* BiF₆Ga in R-3, no. 148: r2SCAN (remark: without LO-TO splitting) highest optical phonon frequency at Γ 583 cm⁻¹
* CaGa₃La₂ in P4/mmm, no. 123: HSE06 (remark: without LO-TO splitting) highest optical phonon frequency at Γ 179 cm⁻¹
* ZrSnPtS6 in P3m1, +0.75% shear strain between [1-100] and [0001]: PET-OMAD-S+D3(BJ) (machine-learned potential) (remark: doubtful: it relaxed to a cell whose proportions differ from the given one's by over 8%; without LO-TO splitting) highest optical phonon frequency at Γ 360 cm⁻¹
* In4Se3 in R-3m: PET-MAD-S 1.6 (machine-learned potential) (remark: without LO-TO splitting) highest optical phonon frequency at Γ 135 cm⁻¹